Compound; Case; Functional; Remark; Mo 3d5/2 XPS peak position on a Fermi-referenced binding-energy scale calibrated with one measured line [eV]; Mo 3d5/2 binding energy shift relative to the substrate peak [eV]; Initial-state contribution to the Mo 3d5/2 core-level shift relative to the substrate peak [eV]; Core-hole screening contribution to the Mo 3d5/2 BE shift relative to the substrate signal [eV]
clean (110) surface of molybdenum; "surface Mo atom (bonded to 10 Mo, and to O of the adsorbate; 0.4 Å above the adsorbate-free surface's top heavy atom) beside intact adsorbed MoO2Cl2, adsorbed at a surface density of 0.89 × 10¹⁴ per cm²"; r²SCAN ΔSCF on r²SCAN+rVV10 geometries; "its lab check passed, but had no case like this; partly dissociated, with a bond stretched by over 18%; at best metastable, as a reacted form is lower"; 228.30; 0.41; 0.55; -0.14